Computed values

With PBEsol ΔSCF on r2SCAN+rVV10 geometries, we obtain for a surface Hf atom (bonded to 6 O, and to Cl of the adsorbate; 1.9 Å below the adsorbate-free surface's top heavy atom; one of 2 alike) beside intact adsorbed MoOCl4 on hydroxylated monoclinic HfO2(-111), with 2.3 terminal OH and 2.3 bridging OH per nm² (coverage 0.76 per nm²) (remark: its lab check passed, but had no case like this; partly dissociated, with a bond stretched by over 18%; a bond of the surface opens; less sure for a transition metal in a compound) a core-level Hf 4f7/2 binding-energy shift (relative to the substrate's own line) of -0.08 eV.